When silver zinc phosphate (AgZnPO4) (I-4, no. 82) is calculated with HSE06 hybrid DFT, the formation energy per atom is -1.80 eV atom⁻¹.
We ran vdW-DF2 on CaMgCu (Pbcm, no. 57) (remark: doubtful: it includes the strain energy of another functional's geometry) and found that its formation energy per atom is -0.24 eV atom⁻¹.
We ran HSE06 hybrid DFT on ZrWSi (Pnma, no. 62) (remark: doubtful: it includes the strain energy of another functional's geometry) and found that its formation energy per atom is -0.72 eV atom⁻¹.
When Sb4SiSe7S (R3m, no. 160) is calculated with DFT (PBEsol), the formation energy per atom is -0.28 eV atom⁻¹.